First-principles data

formula  space group  system  method  remark  result
VN (vanadium nitride)  I4_1md  (110) face, 5.6 Å film  HSE06 hybrid DFT  -  ionization potential (IP) 3.50 eV
ZrTi2NiSi4  Pm  neutral V_Zr defect, 32-atom cell, from the pure elements  DFT-LDA  doubtful: it includes the strain energy of another functional's geometry  formation energy 3.46 eV
Pb3CdS4  Imm2  (100) surface, 10.1 Å film  optB86b-vdW  -  ionization potential (IP) 5.09 eV
Y4CoIrPd  P2/m  -  HISS  -  near-Fermi-level density of states (DOS, window half-width ≈ 0.4 eV) 0.414 states/eV per atom; ΔH_mix relative to Y4Ir2Pd (R-3m) and Y4Co2Pd (R-3m) 2.950 meV atom⁻¹
Ir7Ga  Fm-3m  neutral C_i defect, 32-atom cell, Ga-rich  SevenNet-0 (machine-learned potential)  -  formation energy 1.85 eV
Cu2Ge  P4/nmm  (001) surface, 11.9 Å film  HSE06 hybrid DFT  doubtful  near-Fermi-level density of states (DOS, window half-width ≈ 0.2 eV) 0.315 states/eV per atom
MnNb2S6  -  neutral V_S defect (site 1 of 3) in a sheet, 27-atom cell  DFT (PBEsol)  not the ground state  near-Fermi-level density of states (DOS, window half-width ≈ 0.4 eV) 0.346 states/eV per atom; spin polarisation in the vicinity of the Fermi level -10.47 %; total spin moment m_s of the cell 8.591 Bohr magnetons; max. atomic spin moment m_s 2.924 Bohr magnetons
LaY2Pd9  P4/mmm  Lu_Y defect, 1 in 4  DFT (PBEsol)  -  ΔE_sub -0.10 eV
Fe3In  P6_3/mmc  -  DFT (PBEsol)  -  E_form 0.10 eV atom⁻¹
Fe2Co5Pd5  C2/m  -  DFT (PBEsol)  -  ρ_calc 10.37 g/cm^3; ⟨d_NN⟩ 2.523 Å; lattice constant a 11.23 Å; cell parameter along the b axis 3.611 Å; cell length c 8.272 Å; cell angle beta (conventional cell) 116.4 degrees
MgRuGa  Amm2  -  mBEEF  -  near-Fermi-level density of states (DOS, window half-width ≈ 0.2 eV) 0.340 states/eV per atom
ScNi6Ge4  P-6m2  Si_Ge defect (9-fold site), 1 in 12  HSE06 hybrid DFT  -  near-Fermi-level density of states (DOS, window half-width ≈ 0.4 eV) 0.364 states/eV per atom
Al2BP2As  P3m1  (11-20) surface, 7.4 Å film  HSE06 hybrid DFT  -  theoretical energy gap 1.60 eV
BaRh2GeP(100)  I4mm  4.0 Å film  r2SCAN meta-GGA  -  E_vac − E_F 4.15 eV
Y3RhIn2Al3  P31m  Fe_Al defect, 1 in 9  r2SCAN meta-GGA  -  lattice constant a 7.142 Å; cell length c 4.432 Å; mean dopant-site bond length (CN = 6) 2.730 Å; per-atom volume change ΔV/V_0 -0.153 %
Mg3La4Sc(110)  P4/mmm  13.7 Å film  HSE12s  doubtful: the cells may differ in a second way, such as a distortion that only some of them made, so their differences needn't come from the stated change  E_vac − E_F 3.03 eV
Ga2Ge2O7(010)  P2_1/c  4.9 Å film  DFT (PBEsol)  -  electron affinity χ 5.65 eV
Li2HCl(11-20)  R-3m  11.6 Å film  DFT (PBEsol)  -  theoretical E_g^dir 3.569 eV
BaBi3(111)  Pm-3m  11.7 Å film  TASK  -  near-Fermi-level density of states (DOS, window half-width ≈ 0.2 eV) 0.484 states/eV per atom
LaY3Sb3Bi  Immm  -  HSE06 hybrid DFT  -  theoretical energy gap 0.00 eV
Pd2AuCu2  -  (001) film, about 9 Å thick ({110} on the underlying tetragonal axes)  HSEsol  -  near-Fermi-level density of states (DOS, window half-width ≈ 0.2 eV) 0.259 states/eV per atom
Zn5S2Te3(100)  I-4m2  8.2 Å film  HSE12s  -  electron affinity χ 3.28 eV
FeCo6Ni2  C2/m  -  r2SCAN meta-GGA  -  ρ_calc 8.999 g/cm^3; ⟨d_NN⟩ 2.455 Å; lattice constant a 12.83 Å; cell parameter along the b axis 2.487 Å; cell length c 7.415 Å; cell angle beta (conventional cell) 124.7 degrees
NbRh2Al  -  (110) film, about 8 Å thick, with Sn for the outermost Al  HSE06 hybrid DFT  -  E_vac − E_F 4.45 eV
InAlSe2  P-1  -  r2SCAN meta-GGA  -  G_H 9.99 GPa; E_Hill 25.15 GPa; Voigt-Reuss-Hill Poisson ratio ν_VRH 0.258; polycrystalline longitudinal sound velocity 2.630 km s⁻¹; aggregate shear-wave velocity V_S 1.502 km s⁻¹; Θ_D (elastic) 163.5 K
LaFeF6(001)  Fm-3m  12.8 Å film  EV93  -  max. atomic spin moment m_s 4.191 Bohr magnetons
MgLa2Al  P4/mmm  (110) surface, 10.7 Å film  HSE06 hybrid DFT  -  theoretical energy gap 0.00 eV
TiPtSi  Pnma  neutral Li_i defect, 24-atom cell, from the pure elements  r2SCAN meta-GGA  -  formation energy 3.19 eV
Sn2HgS3(001)  I4/mmm  17.7 Å film  r²SCAN+SOC  -  near-Fermi-level density of states (DOS, window half-width ≈ 0.2 eV) 0.112 states/eV per atom
InAlPSb(010)  Cc  17.0 Å film  DFT-LDA  -  theoretical energy gap 0.89 eV
fluorite-type AuIn2  -  -  WC  -  near-Fermi-level density of states (DOS, window half-width ≈ 0.4 eV) 0.345 states/eV per atom
Hf3Ti2S10  C2/m  sheet, 1 layer  HSE06+D3(BJ)  -  theoretical E_g^dir 1.375 eV